DFT results

According to PBEsol, Ni₃Co₃FeMn [Cccm] (+2% biaxial strain in the (001) plane, other dimensions held) has a calculated band gap of 0.00 eV. According to r2SCAN, LuLa₃Te₂SeS [Pm] has a calculated band gap of 0.00 eV. According to HSE06+D3(BJ), C26H26S2 [P-1] (at 1 GPa) has a calculated band gap of 3.06 eV. At the PBEsol level, Zn₃Ni₆V₂Ta [Cmmm] shows a calculated band gap of 0.00 eV.